First-principles data

Task: estimate the HSE06-D3(BJ) on r2SCAN+rVV10 geometries result for a bilayer of WSSe (S-W-Se from the bottom) on WSSe (Se-W-S from the bottom) midway between AbA BcB and AbA CaC stacking (at -4% biaxial strain, sites lettered from the bottom, anions in capitals) (remark: not checked against measurements; sensitive to the layer spacing, which this method didn't relax).
Answer: relative energy with respect to AbA BcB stacking 26.05 meV per unit cell

Task: estimate the r2SCAN+rVV10 result for a bilayer of H-WSeTe (Se-W-Te from the bottom) on H-WSeTe (Te-W-Se from the bottom) with its upper layer shifted 1/6 of the cell's long diagonal from AbA AbA stacking (sites lettered from the bottom, anions in capitals, AbA BcB is at 1/3) (remark: not checked against measurements).
Answer: relative energy with respect to AbA BcB stacking 52.27 meV per unit cell, interlayer spacing d (between the facing atomic planes) 3.586 Å and dipole potential step (upper vacuum relative to lower vacuum) -10.7 mV

Task: estimate the r2SCAN+rVV10 result for a bilayer of H-MoSTe (Te-Mo-S from the bottom) on MoSe2 with its upper layer shifted 5/6 of the cell's long diagonal from AbA AbA stacking (sites lettered from the bottom, anions in capitals, strained to a common lattice, AbA BcB is at 1/3) (remark: not checked against measurements).
Answer: relative energy with respect to AbA BcB stacking 37.50 meV per unit cell, interlayer spacing d (between the facing atomic planes) 3.799 Å and dipole potential step (upper vacuum relative to lower vacuum) -1412.5 mV